## Fe2Ir4GaAl (space group P4/mmm)
PBEsol results
N(E) within ~0.4 eV of E$_{F}$: 0.774 states/eV per atom
spin polarization near E$_{F}$: -64.34 %
maximum site-projected spin moment: 3.147 μB

## ScAuGa (space group P-6m2), neutral Au-on-Ga antisite, 36-atom cell
r2SCAN+SOC results
remark: doubtful
N(E) within ~0.4 eV of E$_{F}$: 0.413 states/eV per atom

## TaW$_{4}$MoN$_{6}$ (space group No. 156)
HSE06 results
N(E) within ~0.4 eV of E$_{F}$: 0.537 states/eV per atom

## RuNiCu$_{2}$Al$_{4}$ (space group No. 38), substitutional Si impurity at the Al site (site 1 of 2), 1 of 16 replaced
BEEF-vdW results
N(E) within ~0.4 eV of E$_{F}$: 0.326 states/eV per atom

## AgNiTe2 (space group R-3m), Co substituting for Ag, 1 in 7
PBEsol results
N(E) within ~0.4 eV of E$_{F}$: 0.557 states/eV per atom

## Zr$_{4}$CuAs (space group No. 124)
PBEsol results
N(E) within ~0.4 eV of E$_{F}$: 0.898 states/eV per atom
VRH shear modulus G: 54.15 GPa
aggregate Young's modulus Y (VRH): 142.2 GPa
C$_{11}$: 198.0 GPa
C$_{12}$: 91.55 GPa
C$_{13}$: 93.47 GPa

## MnRh$_{5}$Se$_{8}$ (space group No. 119)
SCAN+rVV10 results
remark: doubtful
N(E) within ~0.4 eV of E$_{F}$: 0.364 states/eV per atom
spin polarization near E$_{F}$: 13.65 %
maximum site-projected spin moment: 3.834 μB

## 1T-silicon ditelluride
r2SCAN results
N(E) within ~0.4 eV of E$_{F}$: 0.406 states/eV per atom

## Zr$_{2}$TiAl$_{3}$ (space group No. 194), neutral Al-on-Ti antisite, cell size N$_{atoms}$ = 36
PBEsol results
N(E) within ~0.4 eV of E$_{F}$: 0.812 states/eV per atom

## HfPd (space group No. 63), substitutional Zn impurity at the Pd site, 1 of 12 replaced
HSE06 results
N(E) within ~0.4 eV of E$_{F}$: 0.498 states/eV per atom

## Mn$_{5}$Ir (space group No. 189), substitutional Ni impurity at the Mn site (next to 2 Ir and 10 Mn), 1 of 30 replaced
HSE06 results
N(E) within ~0.4 eV of E$_{F}$: 0.775 states/eV per atom

## ordered Sc$_{4}$Se$_{0.5}$S$_{2.5}$ (space group No. 71)
r2SCAN results
N(E) within ~0.4 eV of E$_{F}$: 0.570 states/eV per atom
ΔH$_{mix}$ relative to Sc$_{4}$S$_{3}$ (Cmmm) and Sc$_{4}$Se$_{3}$ (Cmmm): 0.328 meV per atom

## RhPtGe (space group F-43m), Pd substituting for Rh, 1 in 8
r2SCAN results
N(E) within ~0.4 eV of E$_{F}$: 0.308 states/eV per atom

## La$_{13}$Zn$_{2}$ (space group No. 2), neutral native La interstitial, cell size N$_{atoms}$ = 30
r2SCAN results
N(E) within ~0.4 eV of E$_{F}$: 1.247 states/eV per atom

## Ba2PdCuAl6 (space group R-3m), Sr substituting for Ba, 1 in 8
r2SCAN+D3(BJ)-ATM results
N(E) within ~0.4 eV of E$_{F}$: 0.267 states/eV per atom

## ZrVTe4, Br substituting for Te (next to 1 V and 2 Zr) in a sheet, 1 in 24
r2SCAN results
N(E) within ~0.4 eV of E$_{F}$: 0.446 states/eV per atom
spin polarization near E$_{F}$: 58.25 %
maximum site-projected spin moment: 2.024 μB